Calculated properties

Within HSE06-D3(BJ)//r2SCAN+rVV10 with a CCSD(T) cluster correction, the etch step (*CH2)SiF(CH3)2 + HF(g) + H2O(g) → *CH3 + H2O(g) + SiF2(CH3)2(g) (HF breaking the last Si-C back bond, with H2O as the proton's relay) on hydroxylated α-cristobalite SiO₂(101) (4.9 OH/nm², single silanols) (1.63 nm² cell) (remark: r2SCAN+rVV10 missed its lab check on barriers) is found to have an E_act (adsorbed reactants → TS) of 2.21 eV, a ΔETS vs. isolated reactants of 1.05 eV and a reverse activation energy relative to the adsorbed products of 3.15 eV.